Calculated properties

[r²SCAN] TaNb4Ge3 (space group C2/c): lattice constant a = 11.40 Å, lattice constant b = 10.16 Å, lattice constant c = 5.159 Å
[r²SCAN] KLaGeSe4 (space group P21), neutral Se vacancy defect (VSe) (site 2 of 4), 28-atom host supercell: computed widest gap near the Fermi level = 1.911 eV, computed gap between filled and empty levels = 1.911 eV
[HSE] ThCrS3(001) surface (space group Pnma), 5.8 Å thick (remark: not the ground state): ionization potential = 5.46 eV
[HSE] Au3InSbBi(010) surface (space group P21/m), 4.1 Å thick (remark: doubtful: it includes the strain energy of another functional's geometry): surface energy = 0.35 J/m2
[r2SCAN+D3(BJ)-ATM+SOC] Sr4SnP (space group P4/mmm), (101) surface, 13.1 Å film (remark: doubtful: it includes the strain energy of another functional's geometry): surface energy = 0.53 J/m2
[r²SCAN] ZrNbNiSi2 (space group C2/m): volume = 15.0 Å³/atom
[HSE] CrSbS3(001) surface (space group Pnma), 18.8 Å thick: electron affinity = 4.06 eV
[r²SCAN] SrGe2I6, neutral I vacancy defect (VI) (next to 3 Ge) in a sheet, 27-atom host supercell: net spin moment of the cell = 1 μB, largest spin moment on one atom = 0.134 μB